Calculated properties

GaBPAs (R3m)
functional: PBEsol
directionally averaged hole effective mass (harmonic mean): 0.218 m₀
shear modulus (VRH average): 73.54 GPa
modulus of elasticity (Hill average): 177.3 GPa
elastic constant C11: 199.3 GPa
elastic constant C12: 47.36 GPa

Al₂GaP₃ (P3m1, trigonal), in the unit cell of InAl₂P₃
functional: PBE
directionally averaged hole effective mass (harmonic mean): 0.247 m₀

ordered Zr₀.₅Ti₀.₅I₄ (P2, monoclinic)
functional: PBE+D3(BJ)
directionally averaged hole effective mass (harmonic mean): 0.562 m₀

MgZnGe2O6 (R3)
functional: PBEsol
directionally averaged hole effective mass (harmonic mean): 2.268 m₀